DFT results

| crystal | space group | system | theory | remark | formation energy per atom [eV atom⁻¹] |
|---|---|---|---|---|---|
| Pt8Ag | I4/mmm | - | PBEsol | - | 0.1 |
| MoGe | P213 | - | LAK | doubtful: it includes the strain energy of another functional's geometry | 0.0 |
| Sc3As2 | Pnma | - | HSE06 | doubtful: it includes the strain energy of another functional's geometry | -1.3 |
| Pd6Al | R-3 | - | PBEsol | - | -0.4 |
| LiTlCl4 | C2/m | freestanding sheet, 1-layer slab | r²SCAN+D3(BJ) | - | -1.3 |
| SbS2 | C2/m | sheet, 1 layer | MACE-MPA-0 (machine-learned potential) | doubtful: it includes the strain energy of another functional's geometry | -0.1 |
| Zn2NBr | Pna21 | - | HSE06 | doubtful: it includes the strain energy of another functional's geometry | -0.5 |
| CaMg3La2Pt4 | C222 | - | HSE06 | doubtful: it includes the strain energy of another functional's geometry | -0.9 |
| WReS4 | Pmmn | - | PET-OMat-S (machine-learned potential) | doubtful: it includes the strain energy of another functional's geometry | -0.6 |
| Ca3Ir4Sn4 | I-43m | - | HSE06 | doubtful: it includes the strain energy of another functional's geometry | -0.6 |
| Sc5NiAg4 | P4/mmm | - | HSE06 | doubtful: it includes the strain energy of another functional's geometry | -0.3 |
| BaIrRhB2 | I-4m2 | - | HSE06 | doubtful: it includes the strain energy of another functional's geometry | -0.6 |
| SnGeS4 | I-4 | - | PET-MAD-S 1.6+D3(BJ) (machine-learned potential) | - | -0.5 |
| YNiB4 | I4/mmm | - | PBEsol | - | -0.6 |
| InAlNSb | P3m1 | - | PBEsol | - | 0.0 |
| SrMgAgZn | R3m | - | WC | doubtful: it includes the strain energy of another functional's geometry | -0.2 |
| wolframite-type gallium orthotantalate | P2/c | - | optB86b-vdW | doubtful: it includes the strain energy of another functional's geometry | -2.6 |
| La2Au4Zn2AlGa | C222 | - | MACE-MPA-0 (machine-learned potential) | - | -0.6 |
| Ti2Ga5 | P4/mbm | - | PBEsol+D3(BJ)+SOC | doubtful: it includes the strain energy of another functional's geometry | -0.4 |
| Ag8Cu | P-31m | - | r2SCAN | - | 0.0 |
| Nb2Ru | I4/mmm | - | optB88-vdW | doubtful: it includes the strain energy of another functional's geometry | -0.2 |
| Hf3VTe8 | R-3m | freestanding sheet, 1-layer slab | r²SCAN+D3(BJ) | doubtful | -0.7 |
| Pd8AuZn2 | C2/m | - | mBEEF | doubtful: it includes the strain energy of another functional's geometry | -0.3 |
| ZrGaSe | P4/nmm | - | PBEsol | - | -1.0 |